First-principles data

| crystal | space group | method | remark | ΔHf [eV atom⁻¹] |
|---|---|---|---|---|
| W2Mo3Se10 | Cm | r2SCAN+rVV10 | doubtful: it includes the strain energy of another functional's geometry | -0.69 |
| AgScTe2 | P-421m, no. 113 | LDA | doubtful: it includes the strain energy of another functional's geometry | -0.79 |
| Pt2ZnGa2 | P4/mbm | optPBE-vdW | doubtful: it includes the strain energy of another functional's geometry | -0.45 |
| Al3Au8 | R-3c, no. 167 | optB86b-vdW | doubtful: it includes the strain energy of another functional's geometry | -0.29 |
| B4PAs2Sb | Cm, no. 8 | PBEsol | - | 0.01 |
| Cs2ScAgF6 | Fm-3m | PBEsol | - | -2.94 |
| BiSbSTe2 | Cm, no. 8 | optB88-vdW | doubtful: it includes the strain energy of another functional's geometry | -0.24 |
| Nb4Mo2Si3Ge | Amm2 | HSE06 | - | -0.58 |